Calculated properties

Br1 Se1 V1 (space group P2_1/m), at 4 GPa by HSE06+D3 -> net moment 0.67 μB per atom